Computed values

The reaction Si-CH3 + H2O → Si-OH + CH4 of one molecule with one Si-CH3 bond in Si40C44H60 model of a-SiC:H at 42 at% H (at one 1.88 Å bond picked as typical, with the attacked Si bonded to 4 C, and the leaving C to 3 H and 1 Si at angles of 106°, 108° and 120° to the bond, with the molecule beside it, before it reacts) was studied in r2SCAN+rVV10 (remark: the glass is a bond-switching model), where its distance between the attacked Si and the leaving C equals 1.89 angstrom, its internuclear distance r between the attacked silicon and the oxygen of the attacking molecule equals 3.74 angstrom, its distance between the O of the molecule and the transferred H equals 0.97 angstrom and its interatomic distance between the departing C and the migrating H equals 2.80 angstrom.

Within r2SCAN+rVV10, the reaction Si-CH3 + HF → Si-F + CH4 of one molecule with one Si-CH3 bond in hydrogenated amorphous silicon carbonitride (SiCN:H) with 39% H (modelled as Si36N22C28H54) (at one 1.87 Å bond picked as typical, with the attacked Si bonded to 1 H and 3 C, and the leaving C to 3 H and 1 Si at angles of 105°, 113° and 114° to the bond, with the molecule beside it, before it reacts) (remark: the glass is a bond-switching model) is found to have a distance between the attacked Si and the leaving C of 1.87 angstrom, an internuclear distance r between the attacked silicon and the fluorine of the attacking molecule of 5.45 angstrom, a distance between the F of the molecule and the transferred H of 0.99 angstrom and an interatomic distance between the departing C and the migrating H of 5.18 angstrom.

Within r2SCAN+rVV10, the reaction Si-C + H2O → Si-OH + H-C of one molecule with one Si-C bond in OSG network (SiCOH) of composition Si32C16O48H32 whose bridging units are 25% CH2 (at one 1.84 Å bond picked for a low transition state, with the attacked Si bonded to 2 O and 2 C, and the leaving C to 2 H and 2 Si at angles of 105°, 113° and 122° to the bond, with the molecule beside it, before it reacts) (remark: the glass is a bond-switching model) is found to have a distance between the attacked Si and the leaving C of 1.84 angstrom, an internuclear distance r between the attacked silicon and the oxygen of the attacking molecule of 3.55 angstrom, a distance between the O of the molecule and the transferred H of 0.97 angstrom and an interatomic distance between the departing C and the migrating H of 3.74 angstrom.